Calculated properties

HSE06 ΔSCF on r2SCAN geometries gives a Zn atom (neighbours O at 1.97, 2.01, 2.04 and 2.09 Å; H at 1.81 Å; nearest metal Ga at 2.97 Å; 1.81 Å from the defect) at interstitial H (charge -1; as H on metal; nearest metals Zn at 1.8 Å, Zn at 2.0 Å, Ga at 2.0 Å, Ga at 2.8 Å and Zn at 3.1 Å) in amorphous InGaZnO4 generated with a cooling rate of 3 K/ps (remark: not checked against measurements; a learned potential made the glass; usually not the lowest form at this charge; without the cell's charged background, about 0.2 eV higher per unit of positive charge) a core-level Zn 2p binding-energy shift (relative to its element's mean in the defect-free film) of -0.60 eV.
HSE06 ΔSCF on r2SCAN+rVV10 geometries gives a surface Hf atom (bonded to 6 O, and to S of the adsorbate; 1.8 Å below the adsorbate-free surface's top heavy atom) beside intact adsorbed PhSH on OH-terminated m-HfO2(-111) (terminal OH: 2.3 nm⁻², bridging OH: 2.3 nm⁻²) (coverage 0.76 per nm²) (remark: its lab check passed, but had no case like this; its calibration, in a metal, may not carry over; less sure for a transition metal in a compound) a core-level Hf 4f7/2 binding energy (from the vacuum level of the adsorbate-free surface, calibrated to one measured line) of 21.36 eV.